Simulation summary

* Ta4CoCu3Al4 (Amm2): MACE-MPA-0 (machine-learned potential) (remark: without LO-TO splitting) maximum zone-center phonon frequency (no LO-TO splitting) 469 cm^-1
* YbMn2Sn2 (I4/mmm): PBEsol (remark: not the ground state; without LO-TO splitting) maximum zone-center phonon frequency (no LO-TO splitting) 249 cm^-1
* In4AlN3Sb2 (Cm): PET-OMAD-S (machine-learned potential) (remark: without LO-TO splitting) maximum zone-center phonon frequency (no LO-TO splitting) 665 cm^-1
* KMnF2Cl2 (P4/mmm): MACE-MPA-0 (machine-learned potential) (remark: without LO-TO splitting) maximum zone-center phonon frequency (no LO-TO splitting) 419 cm^-1
* Ti2RuNi2Pt5 (P4/mmm): PET-OMat-S (machine-learned potential) (remark: without LO-TO splitting) maximum zone-center phonon frequency (no LO-TO splitting) 276 cm^-1
* Cu2HgIn2Se5 (Cm): MACE-MPA-0+D3(BJ) (machine-learned potential) (remark: without LO-TO splitting) maximum zone-center phonon frequency (no LO-TO splitting) 220 cm^-1
* Na2ScSbSe4 (P2/m): PBEsol (remark: without LO-TO splitting) maximum zone-center phonon frequency (no LO-TO splitting) 249 cm^-1
* LaPtPb2 (P4/nmm): SevenNet-0 (machine-learned potential) (remark: doubtful: it relaxed to a cell whose proportions differ from the given one's by over 8%; without LO-TO splitting) maximum zone-center phonon frequency (no LO-TO splitting) 108 cm^-1
* CdZn4S2Se3 (I-4m2): PET-OMat-S (machine-learned potential) (remark: without LO-TO splitting) maximum zone-center phonon frequency (no LO-TO splitting) 297 cm^-1
* C6H4ClNO2 (P1), at 4 GPa: r2SCAN+D3(BJ) (remark: without LO-TO splitting) maximum zone-center phonon frequency (no LO-TO splitting) 3249 cm^-1
* VMoSiC3 (P3m1): PET-MAD-S 1.6 (machine-learned potential) (remark: without LO-TO splitting) maximum zone-center phonon frequency (no LO-TO splitting) 769 cm^-1
* SrGeTe2 (P4/mmm): PET-OMAD-S (machine-learned potential) (remark: without LO-TO splitting) maximum zone-center phonon frequency (no LO-TO splitting) 171 cm^-1
* RbZnBi (P4/nmm): PBEsol (remark: without LO-TO splitting) maximum zone-center phonon frequency (no LO-TO splitting) 151 cm^-1
* ZrCoAs (P4/nmm): PBEsol (remark: without LO-TO splitting) maximum zone-center phonon frequency (no LO-TO splitting) 267 cm^-1
* C20H20F6O4PS12 (P-1), pressure: 1.5 GPa: r2SCAN+D3(BJ) (remark: without LO-TO splitting) maximum zone-center phonon frequency (no LO-TO splitting) 3185 cm^-1
* RbReO4 (I41/a), +2% (100) biaxial strain: r²SCAN (remark: without LO-TO splitting) maximum zone-center phonon frequency (no LO-TO splitting) 998 cm^-1
* W5SiN6 (P3m1): MACE-MPA-0 (machine-learned potential) (remark: without LO-TO splitting) maximum zone-center phonon frequency (no LO-TO splitting) 691 cm^-1
* Co2NiAl5 (R-3m): MEAM (force field) (remark: without LO-TO splitting) maximum zone-center phonon frequency (no LO-TO splitting) 309 cm^-1
* La5Cd2Sn (I4/mcm): PET-OMat-S (machine-learned potential) (remark: without LO-TO splitting) maximum zone-center phonon frequency (no LO-TO splitting) 127 cm^-1
* ordered Sn0.5Si6.5C (P-42m): PBEsol (remark: without LO-TO splitting) maximum zone-center phonon frequency (no LO-TO splitting) 627 cm^-1
* CdHfF6 (R-3): MACE-MPA-0 (machine-learned potential) (remark: without LO-TO splitting) maximum zone-center phonon frequency (no LO-TO splitting) 614 cm^-1
* C6H4S4 (P21/c), pressure: 6 GPa: rVV10 (remark: without LO-TO splitting) maximum zone-center phonon frequency (no LO-TO splitting) 3181 cm^-1
* C6H5ClN2 (P-1), pressure: 6 GPa: PET-OMat-S+D3(BJ) (machine-learned potential) (remark: without LO-TO splitting) maximum zone-center phonon frequency (no LO-TO splitting) 3257 cm^-1
* Rb2KCu3Bi2 (R-3m): MACE-MPA-0 (machine-learned potential) (remark: without LO-TO splitting) maximum zone-center phonon frequency (no LO-TO splitting) 197 cm^-1